DFT results

We ran HSE06 on Ca$_{2}$ZnTeO$_{6}$ (space group No. 14) and found that its theoretical minimum direct energy gap is 4.28 eV.

We ran HSE06 on HgCd2Te2Se (space group Cmc21) and found that its theoretical minimum direct energy gap is 1.01 eV.

We ran HSE06 on YAgTe2 (space group P-421m) and found that its theoretical minimum direct energy gap is 1.50 eV and its theoretical E$_{gap}$ with SO coupling is 1.41 eV.

When Sr2LuNbO6 (space group P21/c) is calculated with HSE06, the theoretical minimum direct energy gap is 4.95 eV, the density ρ is 6.52 g/cm3 and the formation energy with respect to competing phases is -29 meV/atom.

We ran HSE06 on MgGaO(BO3) (space group Pnma) and found that its theoretical minimum direct energy gap is 5.31 eV.

When Na$_{3}$SrMnN$_{3}$ (space group No. 148) is calculated with HSE06, the theoretical minimum direct energy gap is 2.21 eV.

We ran HSE06 on CaSb$_{4}$Te$_{7}$ (space group No. 164) and found that its theoretical minimum direct energy gap is 0.46 eV and its theoretical E$_{gap}$ with SO coupling is 0.06 eV.

When Ga$_{5}$As$_{3}$Te$_{3}$ (space group No. 7) is calculated with HSE06, the theoretical minimum direct energy gap is 0.69 eV and the theoretical E$_{gap}$ with SO coupling is 0.58 eV.

When MgCd$_{2}$Se$_{3}$ (space group No. 44) is calculated with HSE06, the theoretical minimum direct energy gap is 2.12 eV and the theoretical E$_{gap}$ with SO coupling is 2.00 eV.

We ran HSE06 on K2CuP (space group Cmcm) and found that its theoretical minimum direct energy gap is 2.01 eV.

We ran r²SCAN+rVV10 on AgScSeS (space group No. 160) and found that its theoretical minimum direct energy gap is 2.01 eV.

We ran HSE06 on pyrite-type PtN$_{2}$ and found that its theoretical minimum direct energy gap is 2.74 eV and its theoretical E$_{gap}$ with SO coupling is 2.44 eV.

We ran HSE06 on CdSe (space group Fm-3m) and found that its theoretical minimum direct energy gap is 1.80 eV. As measured, CdSe (α, P63mc) has a band gap of 1.74 eV (298 K).

When Lu$_{3}$AlO$_{6}$ (space group No. 148) is calculated with HSE06, the theoretical minimum direct energy gap is 6.26 eV, the density ρ is 8.65 g/cm3 and the formation energy with respect to competing phases is 34 meV/atom.

We ran HSE06 on ordered PtSe$_{0.25}$S$_{0.75}$ (space group No. 115) and found that its theoretical minimum direct energy gap is 1.63 eV, its density ρ is 10.26 g/cm3 and its formation energy with respect to competing phases is 11 meV/atom.

We ran HSE06 on Ba$_{3}$Sr$_{4}$O$_{7}$ (space group No. 166) and found that its theoretical minimum direct energy gap is 4.05 eV and its theoretical E$_{gap}$ with SO coupling is 4.00 eV.

When ZnAl$_{2}$GeN$_{4}$ (space group No. 121) is calculated with HSE06, the theoretical minimum direct energy gap is 4.27 eV.

When ordered Mg$_{0.75}$Cd$_{0.25}$Se (space group No. 215) is calculated with r²SCAN+rVV10, the theoretical minimum direct energy gap is 2.60 eV.

We ran HSE06 on Cd$_{2}$ZnSe$_{2}$S (space group No. 36) and found that its theoretical minimum direct energy gap is 1.98 eV.

When Ca$_{2}$FeAlO$_{5}$ (space group No. 46) is calculated with HSE06, the theoretical minimum direct energy gap is 3.32 eV.

When Sr3Nb2O8 (space group R-3m) is calculated with HSEsol, the theoretical minimum direct energy gap is 5.84 eV, the density ρ is 4.83 g/cm3 and the formation energy with respect to competing phases is 83 meV/atom.

We ran HSE06 on Ga2SbP (space group R3m) and found that its theoretical minimum direct energy gap is 0.16 eV.

We ran r²SCAN+rVV10 on WOF$_{4}$ (space group No. 79) and found that its theoretical minimum direct energy gap is 5.13 eV.

When tetragonal NaAlH$_{4}$ is calculated with HSE06, the theoretical minimum direct energy gap is 5.97 eV, the density ρ is 1.31 g/cm3 and the formation energy with respect to competing phases is -19 meV/atom. Measurements on NaAlH4 (I41/a) find a density of 1.28 g/cm³ (tetragonal).